compound	symmetry	case	method	remark	result
α-cristobalite SiO2(101) with 4.9 NH2 per nm²	-	band of the antisymmetric N-H stretch of weakly hydrogen-bonded NH2 bonded to Si (8 modes per cell), 1.6 nm² cell	PBEsol	not checked against measurements; one of several forms of this termination; rough, from few k-points	infrared intensity (per cell, summed over both in-plane directions) 290 km/mol
reactant complex of the gas-phase protolysis MoO2Br2 + (CH3)3CNH2 → MoO2((CH3)3CNH)Br + HBr	-	calculated as a singlet	r2SCAN-D4//ωB97X-D3(BJ)	not checked against measurements	enthalpy at 298 K relative to the separated reactants -76.3 kJ/mol
B-O5Ta2	C2/c, #15	lanthanum at the tantalum position	HSE06	the carriers may be the host's own; a charge may not be stable; a further charge may be stable	highest stable charge 4 e
the gas-phase reaction Al(CH3CH(CH3)O)(CH3)2 + SiH3OH → Al(OSiH3)(CH3)2 + CH3CH(CH3)OH	-	second reactant: a molecular model of a lone silanol, in its smallest model; surface modeled: silica	CCSD(T)//ωB97X-D3(BJ)	not checked against measurements	reaction enthalpy at 298 K -24.7 kJ/mol
GaN with 25% cation-site Sc doping in the layered-hexagonal (h-BN-type) phase, layers held planar	-	lattice-matched in plane to wurtzite (0001), biaxially strained by +3%, one SQS supercell (Ga36Sc12N48)	LDA	not checked against measurements	lattice constant a 3.336 Å; lattice constant c 4.614 Å
LaPdCd	P-62m	r2SCAN structure	PBEsol	-	product ρλ of resistivity and mean free path (constant mean free path, along a) 22.7 ×10⁻¹⁶ Ω m²; product ρλ of resistivity and mean free path (constant mean free path, along c) 12.4 ×10⁻¹⁶ Ω m²; product ρλ of resistivity and mean free path (constant mean free path, from the conductivity's mean over directions) 17.8 ×10⁻¹⁶ Ω m²
O-site vacancy in a low-density amorphous InGaZnO4 model (4.75 g/cm³)	-	mean value over the sites	HISS	a learned potential made the glass; not checked against measurements	transition level below conduction band (+2/0) 0.74 eV; transition level below conduction band (+2/0, after any downhill hop at each charge) 0.60 eV; transition level below conduction band (+2/0, with both charges kept at one site) 0.82 eV
Si30C10O55H30 model of organosilicate glass (SiCOH) with a methyl-to-silicon ratio of 1:3	-	one Xe atom, most stable site in a single supercell, center 2.55 Å from the nearest unperturbed host atom, shortest guest–host distance d(Xe–H) = 3.04 Å	rev-vdW-DF2 on r2SCAN+rVV10 geometries	not checked against measurements; the glass is a bond-switching model	solution energy (from the free gas, negative if bound) -0.18 eV
Si(111), with one H on each top Si atom	-	etch step (*Si)SiH2Cl → *SiCl + SiH2(g) (SiH2 leaving), 1.15 nm² cell	HSE06-D3(BJ)//r2SCAN+rVV10 with a ωB97M-V cluster correction	r2SCAN+rVV10 missed its lab check on barriers; a lower path may exist; the products lie above the transition state; the saddle covers only part of the step; the saddle may be that of another motion	activation barrier 2.18 eV; overall barrier (largest rise from any state to a later one, desorption included) 2.69 eV
dissociation of adsorbed O2 into 2 O adatoms on Si-terminated tetragonal MoSi2(112) at an initial O coverage of 12.1 nm⁻²	-	surface cell area 1.24 nm²	optB88-vdW//rev-vdW-DF2	the same calculation in rev-vdW-DF2 missed its lab check on clean surfaces' barriers; the layer has a lower arrangement that the search missed; the surface itself rearranges; the layer rearranges into a higher form than its reference, and a lower one may exist; may include a further rebuilding of the surface; the path may rise further; any barrier to entering the layer is left out; only an estimate, as no saddle converged	energy of the transition state relative to the gas-phase reactant -2.26 eV
alpha-AlF3 (01-12), 5-fold coordinated site	-	reaction Al(NMe2)* + 2 F* → Al vacancy + AlF2(NMe2)(g) at a top Al atom (originally bonded to 5 F), 1.92 nm² surface cell	HSE06-D3(BJ)//r2SCAN+rVV10	not checked against measurements; a state may be metastable	desorption energy of the etch product 4.84 eV
the L12 Al3Sc(111) / about 10 Å of melt-quenched TiN / L12 Al3Sc(111) junction	-	mean of 3 small samples, listed from the bottom up, close-packed rows parallel, the two leads twinned	r²SCAN	this method missed its lab check; a learned potential made the glass; the film has reacted with the leads; the parted faces rebuild; it has moments that may be an artifact	relaxed work of separation (at the weakest rigid cut) 2.09 J/m²
gas-phase dissociation BMe(OH2) → B(OH2) + CH3	-	-	ωB97M-V//ωB97X-D3(BJ)	not checked against measurements	bond dissociation energy at 0 K 4.00 eV
reaction Ta((CH3)3CN)(N(CH3)2)(NH2)* → Ta((CH3)3CN)(N(CH3)2)* + NH2* on N-terminated ε-TaN(10-11)	-	-	optB88-vdW//rev-vdW-DF2	the same calculation in rev-vdW-DF2 missed its lab check	activation barrier from the adsorbed reactant 0.97 eV
*CH3CH2CH3 → *CH3CH2CH2 + *H over Mo(110)	-	-	RPBE//rev-vdW-DF2	-	energy of the transition state relative to the gas-phase reactant 1.30 eV
H-terminated InN(0001)-(2×2) with N adatoms	-	reaction In(CH3)3(g) + H* → In(CH3)2* + CH4(g) (exchange with a surface group; the molecule's C atom bonds to the surface group's H atom, and the rest of the molecule stays on the surface) at a surface N adatom, 1.30 nm² surface cell	HSE06-D3(BJ)//r2SCAN+rVV10	not checked against measurements	adsorption energy before reaction (negative if bound) -0.87 eV; reaction energy (from the separated reactants to the separated products) -0.90 eV; reaction energy (from the separated reactants to the adsorbed products, before desorption) -1.18 eV; desorption energy of the gaseous product 0.28 eV
pair of neutral W and Tl atoms in vacuum	-	state: lowest found, energy reference: free atoms	scalar-relativistic MP2	not checked against measurements; lacks spin-orbit coupling, which matters here; less sure, as one determinant describes the pair poorly	interaction energy (1.4 Å apart) 61.49 eV; interaction energy (1.5 Å apart) 40.86 eV; interaction energy (2 Å apart) 4.145 eV
gaseous Ru(cod)	-	name: (1,5-cyclooctadiene)ruthenium	B2GP-PLYP-D3(BJ)//ωB97X-D3(BJ)	not checked against measurements; more diffuse functions might bind the anion more	adiabatic electron affinity 0.11 eV; anion vertical detachment energy 0.10 eV
amorphous indium gallium zinc oxide (In:Ga:Zn = 5:1:3 in atomic ratio) with interstitial oxygen	-	charge -1, with O bonded to Ga at 2.06 Å, Zn at 2.10 Å, In at 2.17 Å	r²SCAN	a learned potential made the glass	Bader charge of that O -0.97 e
[1-100]-tilt symmetric grain boundary on (22-41) in hcp-Ti	-	-	LDA + Landauer transport	the same calculation in r2SCAN missed its lab check; its magnetic state is unsure	specific resistance 0.939 fΩ m²; mean electron reflection probability 37.7 %; Landauer conductance per area 0.4011 ×10¹⁵ S/m²
the gas-phase dissociative electron attachment e⁻ + Ga(tBu) → Ga⁻ + tBu	-	-	ωB97M-V//ωB97X-D3(BJ)	not checked against measurements; an atom's spin-orbit lowering may be too small	thermochemical threshold energy at 0 K 1.95 eV
Ta3N5	Cmcm	interstitial Ru	r2SCAN with HSE06 band edges	a lower state may be missing; less sure for a partly filled d or f shell	transition level above valence band (+4/+2) 0.65 eV; transition level below conduction band (+4/+2) 1.62 eV; transition level above valence band (+2/+1) 1.27 eV; transition level below conduction band (+2/+1) 1.00 eV; transition level above valence band (+1/0) 1.86 eV; transition level below conduction band (+1/0) 0.41 eV
gas-phase ion-pair formation e⁻ + RhCp(CO)(OH2) → RhCp(OH2)⁻ (as loosely held pieces) + CO⁺ + e⁻	-	-	PBE0-D3(BJ)//ωB97X-D3(BJ)	not checked against measurements	thermochemical threshold energy at 0 K 15.70 eV
CHF + F⁺ + 2e⁻ channel in the electron ionization of gas-phase CHF2	-	-	CCSD(T)//ωB97X-D3(BJ)	not checked against measurements	thermochemical threshold energy at 0 K 22.08 eV
monoclinic HfO2, space group P21/c, with Al on 12.5% and Nb on 12.5% of cation sites	-	σ = 0, single SQS configuration, Hf24Al4Nb4O64	r2SCAN+rVV10	not checked against measurements	Hill bulk modulus 211 GPa; Hill shear modulus 94 GPa
C interstitial at the asymmetric Σ75 (3 -4 0)/(2 -11 10) grain boundary in fcc Cu (misorientation 52.2°)	-	MLIP stability rank 2/70 (rank 1 most stable), solute coverage 1.04 atoms/nm²	PBEsol	not checked against measurements	segregation energy from its most stable site in bulk Cu (negative if bound) -0.94 eV
NH3-facilitated water attack on cluster-modeled Ga2O3 (Ga(OH)2(H2O)-OGa(OH)2(H2O)) with Ga-O bond rupture in an aqueous medium	-	3 additional explicit water molecules, 1 M etchant, hydrolysis	r2SCAN-D4/SMD//B3LYP-D4	this method missed its lab check; the change with temperature is unreliable; the metal has fewer neighbors than in many solids, so may react far more easily than its film; the metal may hold too few waters; ωB97M-V's barriers on metals are below measured ones; forms with a further bridge, which can be much lower, were left out	log10 of the Eyring rate per bond in s⁻¹ (80 °C, 1 mol/L of etchant) 8.8
HfO2	P2_1/c, #14	baddeleyite lattice, a < b < c, β = 100°, stretched along [10-1], other σij = 0	PBEsol	-	true tensile stress (at 1% tensile strain) 1.56 GPa; true tensile stress (at 2.5% tensile strain) 4.06 GPa; true tensile stress (at 5% tensile strain) 8.53 GPa; true tensile stress (at 7.5% tensile strain) 13.0 GPa; true tensile stress (at 8.8% tensile strain) 15.1 GPa; true tensile stress (at 10% tensile strain) 17.0 GPa
perovskite-phase BaTiO3 with Zr occupying 7 of the Ti sites in 8 formula units	-	single SQS, relaxed to zero stress	HSE06 on r2SCAN+rVV10 geometries	not checked against measurements	energy relative to 0.125 perovskite BaTiO3 + 0.875 perovskite BaZrO3 26.6 meV per formula unit
gas-phase reaction SeH(OtBu) → SeH(OH) + Me2C=CH2	-	-	ωB97M(2)//PBE0-D3(BJ)	not checked against measurements	reaction enthalpy at 298 K 75.0 kJ/mol
4H-SiC	P63mc	interstitial B, 4H polytype, charge +3	HSE06	from a small supercell, whose images affect the defect strongly	distance from B to C (the nearest C) 1.72 Å; stretching force constant between B and C (the nearest C) 3.0 eV/Å²; distance from B to C (the 2nd to 4th nearest C) 1.75 Å; stretching force constant between B and C (the 2nd to 4th nearest C) 1.6 eV/Å²; distance from B to Si (the 6 nearest Si) 2.30 Å; stretching force constant between B and Si (the 6 nearest Si) 5.7 eV/Å²
BPSG with an atomic ratio B:P:Si = 3:2:14 (modeled as Si28B6P4O75)	-	reaction Si-O + H2 → Si-H + H-O of one molecule with one Si-O bond, one representative site, d(Si–O) = 1.62 Å, ∠Si–O–Si = 136°, attacked Si bound to 4 O, leaving O to 2 Si	r2SCAN+rVV10	this method missed its lab check on reaction energies; the glass is a bond-switching model	reaction energy (from the free gas and the empty glass, negative if favourable) 1.25 eV